Computed values

- RuIn3 (space group P42/mnm), (111) surface, ending in In over 2 In, from the bulk band edges: r2SCAN ionization potential (IP) 4.40 eV
- Cu2NiSiO5 (space group C2/m), (001) surface, ending in O over 2 Cu, from the bulk band edges: r²SCAN+U ionization potential (IP) 5.68 eV
- CeRhAs (space group Pnma), (101) surface, ending in As over Rh, from the bulk band edges: r2SCAN ionization potential (IP) 3.92 eV
- orpiment (As₂S₃), (010) surface, terminated by S over S and As, from the bulk band edges: r²SCAN+rVV10 ionization potential (IP) 5.98 eV
- Cu2O (space group I41/amd), (101) surface, ending in Cu over Cu and O, from the bulk band edges: r2SCAN ionization potential (IP) 4.94 eV; vs experiment: Cu2O (Pn-3m): ionisation energy = 5.15 eV (photoemission threshold)
- Cu₂Mg₂Ca₃Sb₄ (101̄0) surface (space group P3̄m1), terminated by a half-occupied layer of Ca over MgCuSb₂, from the bulk band edges: HSE06 ionization potential (IP) 2.51 eV
- DyMoO4Cl (space group C2/m), (001) surface, ending in Cl over Dy, 2 O, O and Mo, from the bulk band edges: r2SCAN (remark: 4f levels left out) ionization potential (IP) 8.96 eV
- C₁₂H₈Ca₂O₆ (011) surface (space group P2₁/c), terminated by HO over H, CH, C (out of CH), C (out of CHO) and H₂O, from the bulk band edges: r²SCAN+rVV10 ionization potential (IP) 6.12 eV
- CuIrSiS4 (space group Imma), (101) surface, ending in Cu over 3 S, from the bulk band edges: r2SCAN ionization potential (IP) 6.20 eV
- SnAuF₆ (010) surface (space group P1̄), terminated by F over F and F, from the bulk band edges: r²SCAN+rVV10 ionization potential (IP) 8.58 eV
- IrSr₃LiO₆ (110) surface (space group C2/c), terminated by Sr over O, from the bulk band edges: HSE06 ionization potential (IP) 3.05 eV
- monoclinic CoC₂O₄·2H₂O (001) surface, terminated by 2 O over CH₂, pattern: 1 of 2 that end so, from the bulk band edges: r²SCAN+U+rVV10 ionization potential (IP) 7.73 eV
- ordered In₀.₈₇₅Al₀.₁₂₅As (100) surface (space group F4̄3m), terminated by a half-occupied layer of In over 4 As, from the bulk band edges: HSE06 ionization potential (IP) 4.89 eV
- Ag₃SbF₁₂ (001) surface (space group P1̄), terminated by a half-occupied layer of F over F and F, from the bulk band edges: r2SCAN ionization potential (IP) 7.94 eV
- Ag3CuIn4Te8 (space group P-4), (101) surface, ending in Ag over Ag and 2 Te, from the bulk band edges: r²SCAN+rVV10 ionization potential (IP) 5.06 eV
- ZnBaAsF (102) surface (space group P4/nmm), terminated by ZnF over BaAs, from the bulk band edges: r2SCAN ionization potential (IP) 3.53 eV